At the HSE level, La8P4Se3 (space group C2/m, no. 12) shows a volume of 29.3 Å³/atom.
According to HSE, Ge2MgSrZn (space group I-4m2, no. 119) (remark: doubtful: it includes the strain energy of another functional's geometry) has an energy of formation of -0.43 eV/atom.
At the HSE level, Hf_Y (8-fold site) in Si3Y5 (space group P63/mcm, no. 193) (1 out of 20) (remark: doubtful: it includes the strain energy of another functional's geometry) shows a substitution energy of 0.57 eV.
According to GGA-PBEsol, FeCoPt4Ni6 (space group Immm) has a computed band gap of 0.00 eV.
According to r2SCAN+D3(BJ), P_S (site 5 of 5) in B2S5Sr2 (space group P1, no. 1) (1 out of 20) has a net spin moment of the cell of 1 μB and a largest spin moment on one atom of 0.256 μB.
At the HSE12s+SOC level, a Ge2MoSi2W(110) slab (space group P4/mmm, no. 123) (film 9.2 angstroms in thickness) shows a density of states within about 0.2 eV of the Fermi level of 0.418 states/eV per atom.
According to HISS, a sheet of Re2SSeTe2 (space group P-1) (3 layers) has a mean electron mass of 1.65 m_e.
At the GGA-PBEsol level, neutral V_B in B2CuO5Ra (space group C2, no. 5) (27-atom supercell, elemental reference states) shows a defect formation energy of 8.84 eV.
According to r²SCAN, a Pd4Ti3(001) slab (space group I4/mmm, no. 139) (film 10.2 angstroms in thickness) has a density of states within about 0.2 eV of the Fermi level of 1.060 states/eV per atom.
At the r²SCAN level, neutral V_N (3-fold site) in LaN3Zn3 (space group P63/mmc, no. 194) (simulation box of 42 atoms) (remark: doubtful: two programs disagree under PBEsol) shows a net spin moment of the cell of 1 μB.
At the r2SCAN+rVV10 level, an isolated sheet of MoNbS4 (space group Cm, no. 8) (2L) shows a density of states within about 0.2 eV of the Fermi level of 0.458 states/eV per atom.
At the r²SCAN level, AsCs2F6Rb (space group Fm-3m, no. 225) shows an energy of formation of -2.67 eV/atom.
At the optPBE-vdW level, a neutral Ti-on-Sb antisite in Ti10NiSnSb4 (space group C2) (32-atom cell, from the pure elements) (remark: doubtful: it includes the strain energy of another functional's geometry) shows a defect formation energy of 1.78 eV.
According to MACE-MPA-0 (machine-learned potential), neutral Al_Fe in Al2FeMn (space group Cmcm, no. 63) (32-atom supercell, elemental reference states) (remark: doubtful) has a defect formation energy of 0.78 eV.
According to r²SCAN, the (100) surface of Hf3CSb (space group Cmcm) (5.2 Å film) has a mean distance to the nearest neighbour of 2.356 Å, a distance between the film's outermost nuclei of 4.294 Å and a shortest distance between two atoms of 2.161 Å.
According to HSE, an As2LaLi3(10-10) slab (space group P-3m1, no. 164) (film 11.2 angstroms in thickness) has a computed band gap of 0.78 eV.
At the LDA level, neutral V_Sb (site 3 of 3) in Al4PSb3 (space group R3m, no. 160) (32-atom supercell, elemental reference states) (remark: doubtful: it includes the strain energy of another functional's geometry) shows a defect formation energy of 3.58 eV.
According to HLE17, a slab cut parallel to the (101) plane of Ga4ScTa2 (about 13 Å thick, orientation given in the ordered crystal's axes, with indium in place of the outermost gallium) has a work function of 4.97 eV.
At the HSEsol level, a PRuSb(100) slab (space group Pmn21, no. 31) (film 12.1 angstroms in thickness) (remark: doubtful: it includes the strain energy of another functional's geometry) shows a surface energy of 1.76 J/m2.
At the GGA-PBEsol level, the (001) surface of AgBS2 (space group C2/c) (4.6 Å film) shows an ionization energy of 6.17 eV.
According to GGA-PBEsol, an AlBi2O6Sc(010) slab (space group P21/c, no. 14) (film 11.2 angstroms in thickness) has a mean distance to the nearest neighbour of 1.996 Å, a distance between the film's outermost nuclei of 10.40 Å and a shortest distance between two atoms of 1.801 Å.
At the r²SCAN level, the (11-20) surface of RhCoPt2 (space group R-3m) (9.4 Å film) (remark: doubtful) shows a surface energy of 2.16 J/m2.
At the PBEsol+DMFT level, Cu2MoSe4 (space group P-42m) shows a computed band gap of 0.83 eV.
At the r²SCAN level, Pb_Sb in AgBaSbSe3 (space group P21/m, no. 11) (1 out of 4) shows a substitution energy of -0.42 eV.
According to HSE, an antiferroelectric sodium cyanide(001) slab (film 14.6 angstroms in thickness) has a surface energy of 0.44 J/m2.
According to HSE, an alpha-ruthenium tetraphosphide(010) slab (film 4.7 angstroms in thickness) has a computed smallest direct gap of 1.006 eV. As measured, bulk RuP4 (r, CdP4 type, P21/c) has a band gap of 0.38 eV (powder, 300 to 500 K, thermal gap, twice the resistivity activation energy, resistivity vs temperature).
According to GGA-PBEsol, HfMoO6Zr (space group Cm, no. 8) has a largest spin moment on one atom of 1.630 μB and an energy of mixing from Zr2MoO6 and Hf2MoO6 in the C2/m structure of 0.337 meV/atom.
At the HSE level, AgBa2Pd3Zn4 (space group C222, no. 21) shows a computed band gap of 0.00 eV.
At the GGA-PBEsol level, Ba2MnSe6Ti (space group P-3m1, no. 164) (remark: not the ground state) shows a lattice constant a of 6.909 Å, a lattice constant c of 5.844 Å, a density of 5.851 g/cm³, a mean distance to the nearest neighbour of 2.655 Å and a shortest distance between two atoms of 2.455 Å.
At the rSCAN level, La4NiPdN4 (space group Cmmm) shows a density of states within about 0.4 eV of the Fermi level of 0.291 states/eV per atom.
According to r2SCAN+SOC, In3Mg4 (space group P63/m, no. 176) has a density of states within about 0.4 eV of the Fermi level of 0.393 states/eV per atom.
At the vdW-DF-C09 level, K5SrNa2Ag4As4 (space group P1) (far pair) (remark: doubtful: it includes the strain energy of another functional's geometry) shows an interaction energy of the pair (negative for attraction) of 0.067 eV.